Computed values

AgAcTl2Te3 in R3m, no. 160 by r2SCAN+rVV10 → net magnetic moment μ 0.00 μB/atom
TlNaS in P4/nmm, no. 129 by HSE06 → net magnetic moment μ 0.00 μB/atom
Zn3Hg in P-6m2, no. 187 by r2SCAN → net magnetic moment μ 0.00 μB/atom
Ta2O3Cl4 in Pnma, no. 62 by r2SCAN → net magnetic moment μ 0.00 μB/atom
SnGe2Te3 in P3m1, no. 156 by rev-vdW-DF2 → net magnetic moment μ 0.00 μB/atom
YTeCl in Pmmn, no. 59 by HSE06+D3 → net magnetic moment μ 0.00 μB/atom
Ga3AgLi2 in I4_1/amd, no. 141 by r2SCAN → net magnetic moment μ 0.00 μB/atom
Ga4Ti2Zr in I4/mmm, no. 139 by r2SCAN → net magnetic moment μ 0.00 μB/atom
barium iodate in R3, no. 146 by optB86b-vdW → net magnetic moment μ 0.00 μB/atom
Ga2Na in P6/mmm, no. 191 by PBE → net magnetic moment μ 0.00 μB/atom
SnTiO3 in P-31m, no. 162 by r2SCAN → net magnetic moment μ 0.00 μB/atom
La2NF in R-3m, no. 166 by r2SCAN → net magnetic moment μ 0.00 μB/atom